Calculated properties

| Crystal | Space group | System | Method | Result |
|---|---|---|---|---|
| C12H18Al2Cl6S2 | C2/c, no. 15 | - | r²SCAN+rVV10 | nearest-neighbour C–H distance 1.08 angstrom; nearest-neighbour spacing d(C–C) 1.39 angstrom; nearest-neighbour C–S distance 1.83 angstrom; nearest-neighbour Al–Cl distance 2.12 angstrom |
| Ra2In2O5 | Ima2 | Ra vacancy | r²SCAN with HSE06 band edges | E_ZPL (electron capture, initial charge -1) 1.20 eV; Franck–Condon shift for electron capture at charge -1 0.79 eV; ⟨ħω⟩ (e⁻ capture, initial q = -1) 40 meV; lower bound on the Huang–Rhys factor S for electron capture in charge state -1 19.9; classical energy barrier to non-radiative electron capture by the defect in charge state -1 0.05 eV |
| cristobalite-like BPO4 | - | oxygen-site chlorine | r²SCAN with HSE06 band edges | (+/-) transition level above the valence band 5.58 eV; (+/-) transition level below the conduction band 3.94 eV |
| LiBaAs | P-6m2, no. 187 | lithium-site magnesium | r²SCAN+rVV10 with HSE06 band edges | number of unpaired electrons per defect of charge +1 0.00; number of unpaired electrons per defect of charge 0 1 |